CrB-type VB by PBEsol + Boltzmann transport (remark: the same calculation in r2SCAN missed its lab check) -> electron-phonon resistivity at 673 K along [100] 33.6 μΩ cm, ρ<sub>b</sub>(673 K), phonon-limited 23.0 μΩ cm, phonon-limited electrical resistivity along c at 673 K 23.1 μΩ cm, phonon-limited electrical resistivity at 673 K, averaged over directions 25.7 μΩ cm